Computed values

Within DFT-r2SCAN, La2ScGaO6 (P21/c) is found to have a magnetic moment per atom of 0.00 Bohr magnetons per atom.

Within DFT-r2SCAN, orthorhombic F6N3P3 (Pnma, orthorhombic) is found to have a magnetic moment per atom of 0.00 Bohr magnetons per atom.

Ba3AlO3NHF (P212121) was studied in r2SCAN+rVV10, where its magnetic moment per atom equals 0.00 Bohr magnetons per atom.

Within revTPSS, orthorhombic N2ReY (Pnma, orthorhombic) is found to have a magnetic moment per atom of 0.00 Bohr magnetons per atom.